Calculated properties

Task: estimate the HSE12 result for rhombohedral SrMgIrGa in R3m.
Answer: N(E) within ~0.2 eV of E$_F$ 0.492 states/eV per atom

Q: What does optPBE-vdW give for monoclinic In$_2$AlAs$_3$ in Cm?
A: The N(E) within ~0.2 eV of E$_F$ is 0.404 states/eV per atom.

Task: estimate the DFT (PBEsol) result for cubic Cu$_5$Al in F-43m (in the unit cell of Cu$_5$Sn).
Answer: N(E) within ~0.2 eV of E$_F$ 0.436 states/eV per atom, directionally averaged bare plasma frequency 7.307 eV and direction-averaged ρλ 8.165 10⁻¹⁶ Ω m²

Task: estimate the DFT (PBEsol) result for tetragonal NbPtAl$_2$ in P4/mmm.
Answer: N(E) within ~0.2 eV of E$_F$ 0.445 states/eV per atom and ⟨v$_F$⟩ 4.370 10⁵ m/s

Q: What does HSEsol give for cubic Y$_6$Al$_2$N in Fm-3m (remark: doubtful: the average over energy may be far from the value at the Fermi level itself, and can even change the other way)?
A: The N(E) within ~0.2 eV of E$_F$ is 0.677 states/eV per atom.

Q: What does optB88-vdW give for rhombohedral LuScCS in R3m?
A: The N(E) within ~0.2 eV of E$_F$ is 0.056 states/eV per atom.

Q: What does DFT (PBEsol) give for tetragonal BeCu$_2$GeTe$_4$ in I-42m (in the unit cell of BeCu$_2$SiTe$_4$)?
A: The N(E) within ~0.2 eV of E$_F$ is 0.165 states/eV per atom.

Q: What does DFT (PBEsol) give for tetragonal ScNi$_2$Ga$_2$ in I4/mmm?
A: The N(E) within ~0.2 eV of E$_F$ is 0.684 states/eV per atom.